First-principles data

With r2SCAN, we obtain for La<sub>2</sub>ScCo<sub>9</sub> (No. 166) a mean Bader charge (La) of 1.09 e, a mean Bader charge (Sc) of 1.61 e and a mean Bader charge (Co) of -0.42 e.
With r2SCAN, we obtain for Mg5RhPt4 (P4/mmm) a plasma frequency of 4.70 eV, a rms Fermi velocity of 6.58 ×10⁵ m/s, a resistivity times mean free path of 17.0 ×10⁻¹⁶ Ω m², a lowest plasma frequency of 4.62 eV, a highest plasma frequency of 4.87 eV and a resistivity times mean free path along best axis of 15.3 ×10⁻¹⁶ Ω m².